Crystal; Space group; Case; Functional; Remark; Result
Sb6S2Se2Te5; P-1; neutral antisite Se on the Sb sublattice (Se(Sb)) (next to 1 S), 30-atom host supercell; BEEF-vdW; -; density of states within about 0.4 eV of the Fermi level 0.164 states/eV per atom
CaRh2B2; Fddd; neutral Ca vacancy, 30-atom cell, from the pure elements; PET-OMAD-S (machine-learned potential); -; formation energy 3.30 eV
Co4Pt4Ni; I4/mmm; -; GAM; -; computed band gap 0.00 eV
(100)-oriented Cs2NiH4 surface; I4/mmm; slab thickness = 6.1 Å; MS0; -; ionization potential 2.71 eV
Ca3TlN; Pm-3m; substitutional Na impurity at the Ca site (Na(Ca)), site fraction 1/24; PBEsol; -; substitution energy 1.40 eV
Ti6Ir5; Cmmm; -; r2SCAN; -; "lattice constant a 4.265 Å; lattice constant b 12.77 Å; lattice constant c 6.346 Å; density 11.99 g/cm³; mean distance to the nearest neighbour 2.623 Å; shortest distance between two atoms 2.590 Å"
SrCaRu4Ga10; C2/m; -; HISS; -; density of states within about 0.4 eV of the Fermi level 0.368 states/eV per atom
Ga6P5As; C2; -; SCAN+rVV10; doubtful: it includes the strain energy of another functional's geometry; formation energy -0.43 eV/atom
(001)-oriented Au2Ag8In surface; C2/m; slab thickness = 12.5 Å; r2SCAN; -; work function 4.20 eV
HfPt2Au; -; (110) film, about 12 Å thick, with Pd for the outermost Au; mBEEF; -; density of states within about 0.2 eV of the Fermi level 0.321 states/eV per atom
Ca3Pd2; P4/mbm; neutral Ca vacancy (6-fold site), 30-atom cell, Ca-rich; r2SCAN; -; formation energy 2.56 eV
Y6MnSn2; -; (10-10) thin film, approximately 14 Å thick, indexed in the ordered unit cell, with Ge on the outermost Sn sites; HSE12; -; computed band gap 0.00 eV
(110)-oriented RuAsSe surface; P2_1/c; slab thickness = 8.2 Å; HISS; -; computed smallest direct gap 1.054 eV
(11-20)-oriented Ti2PtAgAl2 surface; P-6m2; slab thickness = 8.8 Å; r2SCAN+SOC; doubtful: it includes the strain energy of another functional's geometry; surface energy 1.75 J/m2
MgCd2Hg4Te7; Cm; substitutional Sb impurity at the Te site (Sb(Te)) (next to 3 Cd and 1 Hg), site fraction 1/21; HSE06; doubtful: it includes the strain energy of another functional's geometry; substitution energy 1.75 eV
ordered Si0.5Ge0.5; Pmmn; neutral interstitial Li (Li(i)), 32-atom host supercell; LDA; -; computed gap between filled and empty levels 0.000 eV